First-principles data

Formula, Space group, Method, Result
CeIr₂, Fd3̄m, PBE0, atomic volume 19 Å^3/atom
orthorhombic BeSiN2, Pna21, r²SCANh, calculated minimum direct band gap 6.71 eV